DFT results

2H-niobium diselenide, neutral Se vacancy, supercell size: 24 atoms, chemical potential limit: Se-rich by DFT (LDA) (remark: doubtful: it includes the strain energy of another functional's geometry) -> ΔEf 2.5 eV
strontium molybdate (001) surface (P21/c), 7.0 Å thick film by hybrid DFT (HSE06) -> specific surface energy 0.3 J m-2
Ba2Zn (110) surface (I4/mmm), 8.6 Å thick film by DFT (PBEsol) -> E_vac − EF 2.6 eV
indium vanadate-I, Ga-for-In substitution (site 2 of 2), 1 out of 4 by hybrid DFT (HSE06) -> computed widest DOS gap near the Fermi level EF 4.622 eV, computed occupied-unoccupied gap 4.622 eV
Ba2Pt3AuGa4 (P-4m2), Al-for-Pt substitution (4-fold site), 1 out of 12 by DFT (r2SCAN) (remark: doubtful) -> substitution energy 0.9 eV
SrZnGa (P63/mmc) by DFT (r2SCAN) -> near-Fermi-level density of states (DOS, window half-width ≈ 0.4 eV) 0.637 states/eV per atom
NiZn2Al6 (P-62m), (10-10) surface, 17.9 Å film by DFT (PBEsol) -> specific surface energy 1.0 J m-2
LaAuS2 (Pbcm), As substituting for S (5-fold site), 1 in 16 by optB88-vdW (remark: doubtful) -> net magnetic moment of the simulation cell (spin only) 0.358 μ_B, largest on-site spin moment 0.063 μ_B
Au2AgInSb (P3m1), (11-20) surface, 4.3 Å film by DFT (PBEsol) -> specific surface energy 0.6 J m-2
La5Sn3O (P63/mcm) by r2SCAN+D3(BJ) -> near-Fermi-level density of states (DOS, window half-width ≈ 0.4 eV) 0.540 states/eV per atom
Y4Cu4O4SeS3 (I4mm) by r2SCAN+rVV10 -> harmonic mean of the directional hole effective masses 0.828 mₑ
Zr5Al2Sn (Fmmm), Hf-for-Zr substitution (14-fold site), 1 out of 20 by DFT (PBEsol) -> substitution energy 0.1 eV
AgCu3Al2 (P3m1) by DFT (PBEsol) -> atomic volume 14 Å³ per atom
zinc telluride (100) surface (P42/mnm), 18.5 Å thick film by DFT (PBEsol) -> computed Eg^dir 1.590 eV [experiment: bulk ZnTe (F-43m): band gap = 2.3 eV (300 K)]
ZrPt2S6 (C2/m), free-standing 2D crystal, 1-layer by r2SCAN+D3(BJ) -> formation enthalpy -0.8 eV atom⁻¹
GeSiO4 (P-421m) by rigid-ion Morse (force field) -> atomic volume 9 Å³ per atom
Ti2GaN (P63/mmc), Pb substituting for Ti, 1 in 16 by r2SCAN+SOC -> near-Fermi-level density of states (DOS, window half-width ≈ 0.4 eV) 0.431 states/eV per atom
PtNi2CuAl4 (P4mm) by r2SCAN+rVV10 -> atomic volume 13 Å³ per atom
SnW2MoS8 (Pmm2), In-for-W substitution (site 1 of 2), 1 out of 4 by r2SCAN+D3(BJ)-ATM -> substitution energy 3.7 eV
In3Ga2Te3Se2 (100) surface (I4/mmm), 8.3 Å thick film by DFT (PBEsol) -> E_vac − EF 4.7 eV
Hf3Si (I4/mmm), neutral Hf vacancy (site 2 of 2), supercell size: 36 atoms, chemical potential limit: Hf-rich by DFT (r2SCAN) (remark: doubtful) -> ΔEf 1.2 eV
BaY4In5 (P4/mmm), (110) surface, 5.3 Å film by hybrid DFT (HSE06) (remark: doubtful) -> near-Fermi-level density of states (DOS, window half-width ≈ 0.2 eV) 0.508 states/eV per atom
TiMn2O6 (P-31m), (10-10) surface, 8.3 Å film by PBEsol+U (remark: not the ground state; doubtful: it includes the strain energy of another functional's geometry) -> specific surface energy 2.2 J m-2
stannite-type Cu2HgGeS4, Nb-for-Hg substitution, 1 out of 5 by DFT (PBEsol) -> substitution energy 0.1 eV